La5Mg4Al [R-3m] was studied in r²SCAN, where its magnetic moment per atom equals 0.0 Bohr magnetons per atom.
Within PBE, orthorhombic CrFeCaO4 [Imma, orthorhombic] is found to have a magnetic moment per atom of 0.3 Bohr magnetons per atom.
monoclinic As4S4N2H6 [C2, monoclinic] was studied in r2SCAN+D4, where its magnetic moment per atom equals 0.0 Bohr magnetons per atom.
Within PBE, trigonal TiCeS2 [P-3m1, trigonal] is found to have a magnetic moment per atom of 0.0 Bohr magnetons per atom.